Computed values

* trigonal Hg₄Mg₂S₃Se₃ (space group P3m1): DFT (r2SCAN) density 6.130 g/cm³, mean distance to the nearest neighbour 2.558 Å, lattice constant a 4.231 Å, lattice constant c 20.69 Å, mean distance from the Hg site to its 4 nearest neighbours 2.605 Å
* trigonal Cr₂MnSb₃ (space group P3̄m1), +1% biaxial strain in the (0001) plane: SevenNet-l3i5 (machine-learned potential) volume 20.5 Å³/atom
* Cl₂NiO₈, free-standing 2D crystal, +1% biaxial strain in its plane: DFT (PBEsol) ionization energy 7.71 eV
* tetragonal O₄TiV (space group I4̄m2): LDA+U net moment 0.17 μB/atom
* trigonal GeSi₃ (space group P3m1), +1.6% uniaxial strain along [0001], other dimensions held: MACE-MPA-0 (machine-learned potential) energy relative to the unstrained cell 3.151 meV/atom, uniaxial stress, positive in tension 2.946 GPa
* monoclinic LiNaO₄Ti₂ (space group C2/m), -2% biaxial strain in the (001) plane: DFT (LDA) density of states within about 0.2 eV of the Fermi level 0.448 states/eV per atom
* cubic CoF₆Ti (space group Fm3̄m), -3% biaxial strain in the (001) plane: DFT (r2SCAN) (remark: not the ground state) largest spin moment on one atom 2.573 μB, mean in-plane stress, positive in tension -9.163 GPa
* Ag3Al5 (space group Amm2): PET-OMat-S (machine-learned potential) volume 16.9 Å³/atom
* demicheleite-(Br) (BiBrS) (space group Pnma), +2.4% uniaxial strain along [001], other dimensions held: PBE+D3(BJ) mean electron mass 0.39 m_e
* trigonal F₆GeK₂, +0.5% uniaxial strain along [0001]: DFT (PBEsol) mean transverse strain -0.082 %
* hexagonal BaS₃Zr (space group P6₃/mmc): MACE-MPA-0 (machine-learned potential) elastic constant C11 66.63 GPa, elastic constant C12 29.12 GPa, elastic constant C13 18.70 GPa, elastic constant C33 112.3 GPa, elastic constant C44 -13.62 GPa
* rhombohedral Bi₂Ga₅Sb₃ (space group R3m): DFT (PBE) (remark: doubtful) density of states within about 0.2 eV of the Fermi level 0.066 states/eV per atom